Simulation summary

Within r2SCAN, a (11-20) slab of magnesium orthovanadate (R-3m, No. 166) is found to have a surface energy of 1.24 J/m².
Within r2SCAN, Th3Sb4 (I-43d) (temperature: 300) is found to have a lattice thermal conductivity along c at 300 K by the Boltzmann equation in r2SCAN of 2.81 W/(m K). In the lab, it shows a thermal conductivity of 7.48 W/(m K).
Within phonons alone in r2SCAN, at 300 K, B4 Sc1 Ti1 (Pmma, No. 51) (spin-orbit: if heavy) is found to have a phonon-limited resistivity at 300 K in r2SCAN, with any correction for spin-orbit coupling of 9.42 μΩ cm and a mean free path of electrons at 300 K in r2SCAN, with any correction for spin-orbit coupling of 16.1 nm.
Hf3 V1 (Cmcm, No. 63) was studied in r2SCAN, where its spin polarisation of the current, negative for the minority spin equals 0.00 %, its lowest plasma frequency of any direction equals 1.62 eV, its highest plasma frequency of any direction equals 2.40 eV, its resistivity times mean free path equals 30.6 10⁻¹⁶ Ω m², its resistivity times mean free path, along the best axis equals 24.1 10⁻¹⁶ Ω m² and its resistivity times mean free path, along the worst axis equals 50.4 10⁻¹⁶ Ω m².
Within r2SCAN, Ba1 Be1 Nd2 O5 (I4/mcm, No. 140) is found to have a density of 7.07 g/cm³ and an energy above competing phases of 31 meV/atom.
Within r2SCAN+U, BaV4O9 (P2/c) (remark: without scattering by spins) is found to have a lattice thermal conductivity along a at 300 K by the Boltzmann equation in r2SCAN+U of 2.28 W/(m K), a lattice thermal conductivity along b at 300 K by the Boltzmann equation in r2SCAN+U of 4.46 W/(m K), a lattice thermal conductivity along c at 300 K by the Boltzmann equation in r2SCAN+U of 4.40 W/(m K), a lattice thermal conductivity in its best direction at 300 K by the Boltzmann equation in r2SCAN+U of 4.46 W/(m K) and a mean lattice thermal conductivity with one isotope of each element at 300 K by the Boltzmann equation in r2SCAN+U of 3.59 W/(m K).
Ca3 N8 Ta1 Zr4 (R-3m, No. 166) was studied in r2SCAN, where its contrast of the reflectance between polarisations at 555 nm equals 2 points.
Within r2SCAN+rVV10, Bi3 Sb6 Sn1 (R3m, No. 160) is found to have a volume of 32.0 Å³ per atom.